Simulation summary

r2SCAN with a full core hole gives an O atom (neighbours Ga at 1.92 Å (which has 5 O), Zn at 1.92 Å (3 O), Zn at 1.97 Å (4 O); 3.32 Å from the defect) at an O vacancy (charge 0; the missing O was bonded to 1 In, 1 Ga and 2 Zn; nearest metals Ga at 1.8 Å, In at 2.3 Å, Zn at 2.5 Å, Zn at 2.5 Å and Zn at 3.2 Å) in amorphous InGaZnO4 (remark: such values missed their lab check; a learned potential made the glass) an O K-edge absorption onset shift relative to the same atom without the defect of -0.03 eV and a centre-of-gravity shift of the O K-edge absorption spectrum with respect to the same atom in the defect-free cell of -0.16 eV.

LAK with a full core hole on r2SCAN geometries predicts that an O atom (neighbours In at 2.04 Å (which has 6 O), In at 2.14 Å (5 O), In at 2.15 Å (7 O); 3.4 Å from the defect) at an O vacancy (charge 0; the missing O was bonded to 1 In and 2 Ga; nearest metals Ga at 1.4 Å, Ga at 1.6 Å, In at 2.6 Å, In at 3.8 Å and In at 3.9 Å) in amorphous In-Ga mixed oxide with a molar In-to-Ga ratio of 1:1 (remark: such values missed their lab check; a learned potential made the glass) has an O K-edge absorption onset shift relative to the same atom without the defect of -0.48 eV and a centre-of-gravity shift of the O K-edge absorption spectrum with respect to the same atom in the defect-free cell of 0.34 eV.

r2SCAN with a full core hole gives an O atom (of a hydroxyl; neighbours In at 2.14 Å (which has 6 O), In at 2.34 Å (6 O), In at 2.43 Å (5 O); H at 0.969 Å; 0.97 Å from the defect) at interstitial H (charge +1; as a hydroxyl; nearest metals In at 2.5 Å, In at 2.8 Å, In at 2.9 Å, In at 3.1 Å and In at 3.1 Å) in a-In–Ga–Zn–O with cation ratio In:Ga:Zn = 3:1:1 (remark: such values missed their lab check; a learned potential made the glass) an O K-edge absorption onset shift relative to the same atom without the defect of 2.33 eV and a centre-of-gravity shift of the O K-edge absorption spectrum with respect to the same atom in the defect-free cell of 0.96 eV.

r2SCAN with half a core hole predicts that an O atom (neighbours Zn at 2.00 Å (which has 4 O), In at 2.17 Å (6 O), In at 2.17 Å (5 O), In at 2.20 Å (5 O); 2.75 Å from the defect) at an O vacancy (charge +2; the missing O was bonded to 3 In and 1 Zn; nearest metals In at 2.3 Å, In at 2.3 Å, Zn at 2.6 Å, In at 2.6 Å and In at 3.7 Å) in amorphous In-Ga-Zn oxide (In:Ga:Zn = 5:1:3) (remark: such values missed their lab check; a learned potential made the glass) has an O K-edge absorption onset shift relative to the same atom without the defect of -0.61 eV and a centre-of-gravity shift of the O K-edge absorption spectrum with respect to the same atom in the defect-free cell of -0.14 eV.

r2SCAN with a full core hole predicts that an O atom (of a hydroxyl; neighbours Ga at 1.91 Å (which has 4 O), Zn at 2.00 Å (4 O); H at 0.968 Å; 0.97 Å from the defect) at interstitial H (charge +1; as a hydroxyl; nearest metals Ga at 2.4 Å, Zn at 2.5 Å, Ga at 3.2 Å, In at 3.3 Å and In at 3.6 Å) in a-In–Ga–Zn–O with cation ratio In:Ga:Zn = 1:1:2 (remark: such values missed their lab check; a learned potential made the glass) has an O K-edge absorption onset shift relative to the same atom without the defect of 2.08 eV and a centre-of-gravity shift of the O K-edge absorption spectrum with respect to the same atom in the defect-free cell of 0.93 eV.

r2SCAN with a full core hole predicts that an O atom (neighbours In at 2.05 Å (which has 5 O), In at 2.08 Å (5 O), In at 2.20 Å (6 O); 2.98 Å from the defect) at an O vacancy (charge +2; the missing O was bonded to 1 In, 1 Ga and 2 Zn; nearest metals Zn at 2.0 Å, Zn at 2.3 Å, In at 2.6 Å, Ga at 2.6 Å and In at 3.3 Å) in a-In–Ga–Zn–O with cation ratio In:Ga:Zn = 3:1:2 (remark: such values missed their lab check; a learned potential made the glass) has an O K-edge absorption onset shift relative to the same atom without the defect of -0.40 eV and a centre-of-gravity shift of the O K-edge absorption spectrum with respect to the same atom in the defect-free cell of 0.05 eV.

r2SCAN with half a core hole gives an O atom (of a hydroxyl; neighbours Zn at 1.93 Å (which has 4 O), Zn at 2.07 Å (4 O), In at 2.43 Å (5 O); H at 0.979 Å; 0.98 Å from the defect) at interstitial H (charge +1; as a hydroxyl; nearest metals Zn at 2.4 Å, Zn at 2.5 Å, In at 2.8 Å, Ga at 3.0 Å and In at 3.1 Å) in a-In–Ga–Zn–O with cation ratio In:Ga:Zn = 2:1:2 (remark: such values missed their lab check; a learned potential made the glass) an O K-edge absorption onset shift relative to the same atom without the defect of 2.16 eV and a centre-of-gravity shift of the O K-edge absorption spectrum with respect to the same atom in the defect-free cell of 1.21 eV.

r2SCAN with half a core hole predicts that an O atom (neighbours Ga at 1.94 Å (which has 5 O), Zn at 1.96 Å (4 O), In at 2.21 Å (6 O), In at 2.25 Å (5 O); 2.45 Å from the defect) at an O vacancy (charge 0; the missing O was bonded to 3 In and 1 Zn; nearest metals In at 1.9 Å, In at 2.2 Å, Zn at 2.3 Å, In at 2.3 Å and Zn at 3.2 Å) in amorphous In-Ga-Zn oxide (In:Ga:Zn = 4:2:3) (remark: such values missed their lab check; a learned potential made the glass; it may ionize in a larger cell) has an O K-edge absorption onset shift relative to the same atom without the defect of -0.28 eV and a centre-of-gravity shift of the O K-edge absorption spectrum with respect to the same atom in the defect-free cell of -0.16 eV.

r2SCAN with half a core hole predicts that an O atom (of a hydroxyl; neighbours Ga at 1.92 Å (which has 4 O), Ga at 1.93 Å (5 O); H at 0.968 Å; 0.97 Å from the defect) at interstitial H (charge +1; as a hydroxyl; nearest metals Ga at 2.5 Å, Ga at 2.6 Å, Ga at 2.9 Å, Ga at 3.0 Å and Ga at 3.3 Å) in amorphous Ga2O3 (remark: such values missed their lab check; a learned potential made the glass) has an O K-edge absorption onset shift relative to the same atom without the defect of 2.21 eV and a centre-of-gravity shift of the O K-edge absorption spectrum with respect to the same atom in the defect-free cell of 1.18 eV.

LAK with a full core hole on r2SCAN geometries predicts that an O atom (neighbours Ga at 1.86 Å (which has 4 O), Ga at 1.88 Å (4 O), Zn at 1.95 Å (4 O); 2.39 Å from the defect) at an O vacancy (charge 0; the missing O was bonded to 2 In, 1 Ga and 1 Zn; nearest metals In at 1.8 Å, In at 1.9 Å, Ga at 2.2 Å, Zn at 2.5 Å and Ga at 3.6 Å) in a-In–Ga–Zn–O with cation ratio In:Ga:Zn = 1:3:2 (remark: such values missed their lab check; a learned potential made the glass) has an O K-edge absorption onset shift relative to the same atom without the defect of 0.32 eV and a centre-of-gravity shift of the O K-edge absorption spectrum with respect to the same atom in the defect-free cell of 0.03 eV.

r2SCAN with half a core hole gives an O atom (of a hydroxyl; neighbours In at 2.12 Å (which has 6 O), In at 2.12 Å (5 O), In at 2.38 Å (6 O); H at 0.978 Å; 0.98 Å from the defect) at interstitial H (charge +1; as a hydroxyl; nearest metals In at 2.3 Å, In at 2.6 Å, Zn at 2.6 Å, In at 2.6 Å and In at 2.8 Å) in a-In–Ga–Zn–O with cation ratio In:Ga:Zn = 4:1:1 (remark: such values missed their lab check; a learned potential made the glass) an O K-edge absorption onset shift relative to the same atom without the defect of 2.50 eV and a centre-of-gravity shift of the O K-edge absorption spectrum with respect to the same atom in the defect-free cell of 1.61 eV.

r2SCAN with a full core hole predicts that an O atom (of a hydroxyl; neighbours Ga at 1.89 Å (which has 4 O), Zn at 2.15 Å (5 O); H at 0.967 Å; 0.97 Å from the defect) at interstitial H (charge +1; as a hydroxyl; nearest metals Ga at 2.3 Å, Zn at 2.6 Å, Ga at 2.9 Å, In at 3.1 Å and Ga at 3.2 Å) in amorphous In-Ga-Zn oxide (In:Ga:Zn = 2:2:1) (remark: such values missed their lab check; a learned potential made the glass; includes a lasting rearrangement of the glass) has an O K-edge absorption onset shift relative to the same atom without the defect of 1.08 eV and a centre-of-gravity shift of the O K-edge absorption spectrum with respect to the same atom in the defect-free cell of 0.69 eV.

r2SCAN with half a core hole predicts that an O atom (of a hydroxyl; neighbours Zn at 2.04 Å (which has 4 O), In at 2.14 Å (6 O), Ga at 2.18 Å (5 O); H at 1.022 Å; 1.02 Å from the defect) at interstitial H (charge +1; as a hydroxyl; nearest metals Zn at 2.4 Å, Ga at 2.5 Å, In at 2.6 Å, In at 2.7 Å and In at 2.7 Å) in a-In–Ga–Zn–O with cation ratio In:Ga:Zn = 2:1:1 (remark: such values missed their lab check; a learned potential made the glass) has an O K-edge absorption onset shift relative to the same atom without the defect of 1.75 eV and a centre-of-gravity shift of the O K-edge absorption spectrum with respect to the same atom in the defect-free cell of 1.27 eV.

LAK with a full core hole on r2SCAN geometries gives an O atom (neighbours Zn at 1.96 Å (which has 4 O), Ga at 1.99 Å (3 O), Zn at 2.00 Å (4 O), Zn at 2.09 Å (4 O); 3.05 Å from the defect) at an O vacancy (charge 0; the missing O was bonded to 1 In, 1 Ga and 1 Zn; nearest metals Ga at 1.5 Å, Zn at 1.7 Å, In at 2.4 Å, Zn at 3.2 Å and In at 3.7 Å) in amorphous In-Ga-Zn oxide (In:Ga:Zn = 5:1:6) (remark: such values missed their lab check; a learned potential made the glass) an O K-edge absorption onset shift relative to the same atom without the defect of -0.45 eV and a centre-of-gravity shift of the O K-edge absorption spectrum with respect to the same atom in the defect-free cell of -0.09 eV.

r2SCAN with a full core hole gives an O atom (of a hydroxyl; neighbours Zn at 1.96 Å (which has 4 O), Zn at 2.01 Å (4 O), In at 2.36 Å (5 O); H at 0.980 Å; 0.98 Å from the defect) at interstitial H (charge +1; as a hydroxyl; nearest metals Zn at 2.3 Å, Zn at 2.4 Å, Zn at 2.5 Å, Zn at 2.6 Å and In at 2.7 Å) in a-In–Ga–Zn–O with cation ratio In:Ga:Zn = 1:1:4 (remark: such values missed their lab check; a learned potential made the glass) an O K-edge absorption onset shift relative to the same atom without the defect of 2.39 eV and a centre-of-gravity shift of the O K-edge absorption spectrum with respect to the same atom in the defect-free cell of 0.83 eV.

LAK with a full core hole on r2SCAN geometries gives an O atom (neighbours Zn at 1.96 Å (which has 4 O), Zn at 2.02 Å (4 O), In at 2.26 Å (5 O), In at 2.27 Å (6 O); 2.52 Å from the defect) at an O vacancy (charge +2; the missing O was bonded to 2 In and 1 Zn; nearest metals In at 2.1 Å, Zn at 2.2 Å, In at 2.3 Å, Zn at 2.9 Å and In at 2.9 Å) in amorphous In-Zn oxide (In:Zn = 1:1) (remark: such values missed their lab check; a learned potential made the glass) an O K-edge absorption onset shift relative to the same atom without the defect of -0.32 eV and a centre-of-gravity shift of the O K-edge absorption spectrum with respect to the same atom in the defect-free cell of -0.17 eV.

LAK with a full core hole on r2SCAN geometries predicts that an O atom (of a hydroxyl; neighbours In at 2.25 Å (which has 5 O), In at 2.30 Å (6 O), In at 2.35 Å (6 O); H at 0.996 Å; 1.0 Å from the defect) at interstitial H (charge +1; as a hydroxyl; nearest metals In at 2.6 Å, In at 2.6 Å, In at 2.9 Å, In at 3.0 Å and In at 3.2 Å) in In2O3 in the amorphous phase (remark: such values missed their lab check; a learned potential made the glass) has an O K-edge absorption onset shift relative to the same atom without the defect of 2.08 eV and a centre-of-gravity shift of the O K-edge absorption spectrum with respect to the same atom in the defect-free cell of 1.21 eV.

r2SCAN with a full core hole gives the O atom (of those within 4 Å) whose 1s level changes most at an O vacancy (charge 0) in amorphous In-Zn mixed oxide with a molar In-to-Zn ratio of 1:3 (remark: such values missed their lab check; a learned potential made the glass; most sites may ionize in a larger cell; some sites aren't minima in HSE06; some sites include a lasting rearrangement of the glass) an O K-edge onset shift relative to the same atom without the defect, averaged over the 3 sites bonded to 3 In and 1 Zn of -0.47 eV, an O K-edge onset shift relative to the same atom without the defect, averaged over the 8 sites bonded to 1 In and 3 Zn of -0.31 eV, a shift of the onset of the O K-edge absorption (relative to the same atom without the defect, mean over the 3 sites where it's bonded to 4 Zn) of -0.11 eV, a ⟨ΔE_centroid⟩ (O K-edge XAS, same atom with defect minus without, mean over 16 sites) of -0.02 eV, an O K-edge absorption centroid shift relative to the same atom without the defect, minimum over 16 sites of -0.34 eV and an O K-edge XAS center-of-mass shift relative to the same atom with no defect (top of the range over 16 sites) of 0.13 eV.

r2SCAN with half a core hole gives an O atom (neighbours In at 2.15 Å (which has 3 O), In at 2.17 Å (5 O), In at 2.19 Å (5 O), In at 2.37 Å (6 O); 2.45 Å from the defect) at an O vacancy (charge 0; the missing O was bonded to 3 In; nearest metals In at 1.5 Å, In at 1.9 Å, In at 2.6 Å, In at 3.0 Å and In at 3.5 Å) in amorphous In-Ga-Zn oxide (In:Ga:Zn = 10:1:1) (remark: such values missed their lab check; a learned potential made the glass) an O K-edge absorption onset shift relative to the same atom without the defect of -0.31 eV and a centre-of-gravity shift of the O K-edge absorption spectrum with respect to the same atom in the defect-free cell of -0.74 eV.

r2SCAN with half a core hole gives an O atom (neighbours Ga at 1.86 Å (which has 4 O), Zn at 1.96 Å (4 O), In at 2.15 Å (6 O); 2.49 Å from the defect) at an O vacancy (charge +2; the missing O was bonded to 1 Ga and 3 Zn; nearest metals Zn at 2.1 Å, Ga at 2.3 Å, Zn at 2.5 Å, Zn at 2.6 Å and Zn at 3.1 Å) in a-In–Ga–Zn–O with cation ratio In:Ga:Zn = 1:3:6 (remark: such values missed their lab check; a learned potential made the glass; includes a lasting rearrangement of the glass) an O K-edge absorption onset shift relative to the same atom without the defect of -0.38 eV and a centre-of-gravity shift of the O K-edge absorption spectrum with respect to the same atom in the defect-free cell of 0.38 eV.

LAK with a full core hole on r2SCAN geometries gives an O atom (of a hydroxyl; neighbours Ga at 2.03 Å (which has 5 O), Ga at 2.05 Å (5 O), Zn at 2.22 Å (5 O); H at 0.981 Å; 0.98 Å from the defect) at interstitial H (charge +1; as a hydroxyl; nearest metals Ga at 2.4 Å, Ga at 2.4 Å, Zn at 2.4 Å, Ga at 2.7 Å and Zn at 2.9 Å) in a-In–Ga–Zn–O with cation ratio In:Ga:Zn = 1:2:1 (remark: such values missed their lab check; a learned potential made the glass) an O K-edge absorption onset shift relative to the same atom without the defect of 1.95 eV and a centre-of-gravity shift of the O K-edge absorption spectrum with respect to the same atom in the defect-free cell of 0.53 eV.